Calculated properties

r²SCAN+rVV10//rev-vdW-DF2 run on the reaction Mo(acac)3* + O* → Mo(CH3C(O)CC(CH3)O)(acac)2* + OH* on Mo(110) precovered with 6.8 O per nm², 1.75 nm² cell, acac: acetylacetonate (remark: the same calculation in rev-vdW-DF2 missed its lab check on clean surfaces' barriers; close to its periodic image, so may depend on the cell's size; the clean surface's cell may differ in width) finished: ΔETS relative to the clean surface (gas-phase reference for both) = 2.81 eV
r²SCAN+rVV10//rev-vdW-DF2 run on MoI4 adsorbed on the Cl-precovered (8.1 nm⁻²), Si-terminated (112) surface of tetragonal MoSi2, in-plane cell area 1.24 nm² (remark: the same calculation in rev-vdW-DF2 missed its lab check on clean surfaces; the surface itself rearranges; it may split as it lands; the layer has a lower arrangement that the search missed; may include a further rebuilding of the surface) finished: adsorption energy, with more negative values meaning stronger binding = -0.58 eV
ωB97M-V//ωB97X-D3(BJ) run on gaseous Mn(CO)(N2), name: carbonyl(dinitrogen)manganese (remark: not checked against measurements) finished: adiabatic ionisation energy = 5.88 eV
HISS run on β-silicon nitride, Ge substitutional on Si complexed with a Ge substitutional on Si, spin-polarized, total moment 1 μB at charge state -1 and 0 μB at charge state -2, not the lowest-energy structure but a metastable one at charge state -2 (remark: one charge is never the lowest (negative U); such values missed their lab check) finished: E(q = -1, Req of q = -2) − E(q = -1, Req of q = -1) = 1.64 eV, HR factor, q = -1, starting at the q = -2 geometry = 37, accepting-mode phonon energy ħΩ for charge state -1, along the -1/-2 configuration coordinate = 41 meV, E(q = -2, Req of q = -1) − E(q = -2, Req of q = -2) = 1.39 eV, HR factor, q = -2, starting at the q = -1 geometry = 29, accepting-mode phonon energy ħΩ for charge state -2, along the -1/-2 configuration coordinate = 43 meV
LDA on rescaled PBEsol geometries run on nickel (Ni) in Fm-3m, large single-layer 2D island on the (100) terrace, non-reconstructed, 0 K Wulff shape, step directions considered: [010] and [011] (remark: the same calculation in r2SCAN+rVV10 missed its lab check) finished: maximum-to-minimum width ratio of the island = 1.37, fraction of the island perimeter made up of steps along [010] = 4 %, fraction of the island perimeter made up of steps along [011] = 96 %
optB88-vdW//rev-vdW-DF2 run on H2O* dissociation into OH* and H* on the Si-terminated (112) surface of tetragonal WSi2 with 14.5 preadsorbed O atoms per nm², in-plane cell area 1.24 nm² (remark: the same calculation in rev-vdW-DF2 missed its lab check on clean surfaces' barriers; the layer has a lower arrangement that the search missed; the surface itself rearranges; the layer rearranges into a higher form than its reference, and a lower one may exist; may include a further rebuilding of the surface; only an estimate, as no saddle converged) finished: ΔETS relative to the clean surface (gas-phase reference for both) = 0.31 eV
PBE0-D3(BJ) on r²SCAN+rVV10 geometries run on carbon-doped oxide (SiCOH) with one CH3 per Si (amorphous Si22C22O33H66 model), one Kr atom, lowest-energy solute site in one amorphous cell, centred 2.41 Å from the nearest atom of the solute-free host, minimum solute–host separation r(Kr–H) = 2.82 Å (remark: not checked against measurements; the glass is a bond-switching model) finished: binding energy of the dissolved species in the host (free gas as zero, negative if bound) = -0.15 eV
r2SCAN run on hcp Ru(0001) / 4 atomic planes of bcc Nb(110) / hcp Ru(0001) junction, bottom-to-top order, 11:9:11 commensurate interface supercell (surface cells per layer), max. strain 0.2%, layer-to-layer twist of close-packed rows 5°, then 5° (remark: an idealized interface) finished: interlayer spacing at the bottom Ru/Nb interface = 2.30 angstrom, minimum Ru-Nb distance between the bottom Ru layer and the Nb layer = 2.54 angstrom
r2SCAN run on amorphous In-Ga-Zn oxide (In:Ga:Zn = 1:4:1), Zn atom (bonded to 4 O; 3.69 Å from the defect) at interstitial H (charge -1; as H on metal; nearest metals Ga at 1.6 Å, Ga at 2.1 Å, In at 3.1 Å, Ga at 3.3 Å and Ga at 3.4 Å) (remark: such values missed their lab check; a learned potential made the glass; usually not the lowest form at this charge; includes a lasting rearrangement of the glass) finished: C_Q (e²qQ/h) of ⁶⁷Zn = -11.3 MHz, asymmetry ηQ of the quadrupole coupling tensor = 0.53
r2SCAN run on amorphous In-Ga oxide (In:Ga = 1:5), O atom (bonded to 1 In and 2 Ga; 3.00 Å from the defect) at interstitial H (charge -1; as a hydroxyl; nearest metals Ga at 2.4 Å, In at 2.6 Å, Ga at 2.7 Å, Ga at 2.9 Å and Ga at 2.9 Å) (remark: not checked against measurements; a learned potential made the glass; metals trap two of the electrons, and in HSE06 such forms are almost never as stable as charge +1; without the cell's charged background, about 0.2 eV higher per unit of positive charge; with the core hole its sign may differ) finished: O 1s binding energy shift without final-state effects, relative to the O average in the defect-free film = -0.56 eV, initial-state chemical shift of the O 1s XPS binding energy from the same atom's defect-free value = -1.21 eV
HSE06 ΔSCF on r²SCAN+rVV10 geometries run on (-111)-oriented monoclinic ZrO2 after surface hydroxylation (4.5 × 10¹⁴ OH/cm² in bridging sites), Si atom (bonded to 2 H and 2 N, and to O of the surface) of intact adsorbed SiH2(NEt2)2, coverage 0.75 × 10¹⁴ cm⁻² (remark: its lab check passed, but had no case like this; a bond of the surface opens) finished: binding energy Eb of the silicon 2p3/2 level with respect to the vacuum level of the surface without adsorbates (calibrated to one measured line) = 105.82 eV
RPBE on rescaled rev-vdW-DF2 geometries run on atomic fluorine occupying a subsurface interstice of cobalt/silicon-terminated CoSi2(110), 9.9 F/nm² adlayer (8 per cell), weakest-bound atom placed in its most stable position 2.15 to 4.3 Å beneath the surface, all others adsorbed (remark: the same calculation in rev-vdW-DF2 missed its lab check on pure metals; the layer reconstructs the surface, and other reconstructions may be lower; a host atom moved far off its site; reference state: metastable, as a structure with a displaced host atom lies lower) finished: E_rel with respect to F_ads = 3.18 eV
HISS run on m-hafnia, C substitutional on O complexed with a missing O atom, at O sites with 4 Hf neighbors (average 2.20 Å) and 4 Hf neighbors (average 2.20 Å), spin moment 1 μB in the -1 charge state and 0 μB in the -2 charge state, with the -1 charge state in a metastable structure (remark: the host also self-traps holes; such values missed their lab check) finished: emission linewidth at 0 K for hole capture by the -2 charge state = 0.48 eV
r²SCAN+rVV10 run on amorphous carbon hydrogenated to 36 at.% H (model composition C96H54), reaction C=C + HBr → C(Br)-CH of one molecule with one C=C bond, at a representative double bond, C=C length 1.32 Å, attacked atom bonded to 3 C, far-end C bonded to 3 C making 116° and 126° with the bond (remark: the glass is a bond-switching model) finished: ZPE correction to the energy of the reactant complex (relative to the isolated molecule and pristine glass) = 0.04 eV, zero-point contribution to the energy of reaction (referenced to the isolated molecule and pristine glass) = 0.18 eV
r²SCAN on r²SCAN+rVV10 geometries run on pristine InP (110) facet, reacted SiHCl3 (split into Cl2HSi (on P) and Cl (on In)), coverage 0.68 × 10¹⁴ cm⁻² (remark: other products may be lower) finished: ΔE_vac (adsorbate-covered minus adsorbate-free surface) = 0.22 eV
r2SCAN run on zirconium disilicide (ZrSi2) in Cmcm, interstitial B atom, lowest-energy site, kick-out configuration with B on the Si site, B coordinated by 3 Si, host Si displaced from lattice sites finished: B vibrational energy ħω (lowest of three modes, frozen host lattice) = 39 meV, second-lowest of the three local vibrational mode energies of B (host atoms fixed) = 60 meV, energy of the highest of the three local vibrational modes of B in a frozen host lattice = 69 meV
r²SCAN on HSE06 geometries run on 3C-SiC in F-43m, Zn on Si's site, 3C polytype, charge -1, spin 1/2, about C3v symmetry, nucleus: Si with 4 C at 1.88 to 1.89 Å, 3.43 Å from the atom with the most spin, mean of 3 alike finished: Voronoi atomic spin population ρ = -0.001 electrons
LAK on r²SCAN geometries run on amorphous InZnO_x (In/Zn = 1/2), O atom (bonded to 1 In and 3 Zn at 1.95 to 2.15 Å), quenched sample no. 7, free of defects (remark: such values missed their lab check; a learned potential made the glass; the sign means little, as η is near 1) finished: C_Q (e²qQ/h) of ¹⁷O = 1.81 MHz
rev-vdW-DF2 run on reaction Rh(EtCp)(CO)2* → Rh(cyclo[C(CHCH3)CHCHCHCH])(CO)2* + H* on Rh(111) precovered with 7.6 CO per nm², in-plane cell area 1.57 nm² (remark: this method missed its lab check on clean surfaces' barriers; any barrier to entering the layer is left out) finished: transition-state energy relative to the gas-phase reactant = -2.30 eV
r2SCAN run on zinc-blende ZnSe in F-43m, N substitutional on Se complexed with a missing Se atom, charge -1, Cs symmetry, local vibrational mode: the 2nd highest of 4 (remark: the structure may be metastable in r2SCAN) finished: vibrational frequency in the harmonic approximation = 533 cm^-1, harmonic frequency calculated in the 64-atom host supercell with one k-point = 533 cm^-1, harmonic LVM frequency (defect nitrogen as ¹⁵N instead of ¹⁴N) = 516 cm^-1
a mean-field microkinetic model on RPBE//rev-vdW-DF2 (worse than guessing on published processes) run on thermal ABC-type ALD of Al3Sc (A = ScBr3, B = Al(CH3)2Cl, C = H2) on Al/Sc-terminated Al3Sc(111), doses: 10 Pa for 2 s then 100 Pa for 10 s then 100 Pa for 10 s, with 5 s purges (remark: this model missed its lab check; saturation is unsure, as dense layers rebuild the surface; no growth of Al3Sc, with solid C favoured; that may be false, as this functional puts deposition too far uphill) finished: net Sc GPC at 100 °C = 0.0051 atoms/nm²
ωB97M-V//ωB97X-D3(BJ) run on the gas-phase addition MoOCl3 + BCl3 → Mo(BCl2O)Cl4 finished: Eckart transmission coefficient for the highest-energy transition state at 100 °C = 1, Eckart transmission coefficient for the highest-energy transition state at 200 °C = 1, Eckart transmission coefficient for the highest-energy transition state at 300 °C = 1, Eckart transmission coefficient for the highest-energy transition state at 400 °C = 1
r²SCAN ΔSCF on r²SCAN+rVV10 geometries run on W(110) (clean surface), S atom (bonded to 4 W of the surface) of reacted COS (split into CO (on W) and S (on W)), coverage 0.88 × 10¹⁴ cm⁻² (remark: not checked against measurements; other products may be lower) finished: S 2p3/2 BE shift (after adding the work function of the surface without adsorbates, reference: S attached to C in COS vapor) = -3.91 eV, S 2p3/2 BE shift, initial-state part (adsorbate-free surface WF added, reference: S bonded to C in gas-phase COS) = 0.18 eV, electronic relaxation part of the work-function-corrected sulfur 2p3/2 XPS shift vs. S attached to C in COS vapour (Φ of the adsorbate-free surface added) = -4.09 eV
RPBE run on cobalt at the Σ3 (112)[1-10] symmetric tilt grain boundary in fcc iridium, 1 solute atom per 0.72 nm² (remark: only its sign in r2SCAN was checked against measurements) finished: solute-induced change in the work of separation per solute atom in the Rice-Wang model, lowest-energy site on either fracture surface (negative = embrittling) = -0.05 eV